First-principles data

r²SCAN+rVV10 run on Rb₂ZrPdAs₂ (P4₂/nmc, no. 137) finished: D_calc = 5.36 g/cm³, decomposition energy ΔE_d (compound minus competing phases) = -8 meV/atom, E_coh = 3.85 eV atom⁻¹
r²SCAN+rVV10 run on Ti₂NbIn (P4₂/mmc, no. 131) finished: D_calc = 6.98 g/cm³, decomposition energy ΔE_d (compound minus competing phases) = 73 meV/atom, E_coh = 4.95 eV atom⁻¹, total density of states (TDOS) at E_F = 1.19 per eV per atom
r2SCAN run on Ba₄AlSi₃ (Amm2, no. 38) finished: D_calc = 4.12 g/cm³, E_coh = 3.68 eV atom⁻¹, total density of states (TDOS) at E_F = 0.514 per eV per atom
r2SCAN run on FeNi₂P₂ (C2/m, no. 12) finished: D_calc = 6.40 g/cm³, decomposition energy ΔE_d (compound minus competing phases) = 293 meV/atom, E_coh = 4.35 eV atom⁻¹, total density of states (TDOS) at E_F = 0.39 per eV per atom
r2SCAN run on LiYCu₂P₂ (P3̄m1, no. 164) finished: D_calc = 5.27 g/cm³, decomposition energy ΔE_d (compound minus competing phases) = -29 meV/atom, E_coh = 4.28 eV atom⁻¹, total density of states (TDOS) at E_F = 0.05 per eV per atom
r2SCAN run on AlB2-type ZrB₂ (P6/mmm, no. 191) finished: D_calc = 6.07 g/cm³, decomposition energy ΔE_d (compound minus competing phases) = -279 meV/atom, E_coh = 7.07 eV atom⁻¹, total density of states (TDOS) at E_F = 0.09 per eV per atom; vs measured: density = 6.1 g/cm³ (pore-free), cohesive energy = 484.15 kcal/mol (derived from the formation enthalpy)
r2SCAN run on Y₂O₂(SO₄) (C2/c, no. 15) finished: D_calc = 4.79 g/cm³, decomposition energy ΔE_d (compound minus competing phases) = -56 meV/atom, E_coh = 6.09 eV atom⁻¹
r2SCAN run on LiBa₂AgH₆ (P4/mmm, no. 123) finished: D_calc = 4.89 g/cm³, decomposition energy ΔE_d (compound minus competing phases) = 26 meV/atom, E_coh = 2.73 eV atom⁻¹
r2SCAN run on pyrite-type RuS2 (Pa-3) finished: D_calc = 6.14 g/cm³, decomposition energy ΔE_d (compound minus competing phases) = -413 meV/atom, E_coh = 4.77 eV atom⁻¹; vs measured: density = 6.248 g/cm³ (laurite, X-ray density), cohesive energy = 4.87 eV per atom (heats of formation)
r2SCAN run on Na₃ScGe₂O₇ (Pnma, no. 62) finished: D_calc = 3.55 g/cm³, decomposition energy ΔE_d (compound minus competing phases) = 19 meV/atom, E_coh = 4.99 eV atom⁻¹
r²SCAN+rVV10 run on rhombohedral perovskite CsGeBr₃ finished: D_calc = 4.24 g/cm³, decomposition energy ΔE_d (compound minus competing phases) = -28 meV/atom, E_coh = 3.10 eV atom⁻¹
r²SCAN+rVV10 run on Cs₂Ge₂S₅ (C2/c, no. 15) finished: D_calc = 3.39 g/cm³, decomposition energy ΔE_d (compound minus competing phases) = -43 meV/atom, E_coh = 3.74 eV atom⁻¹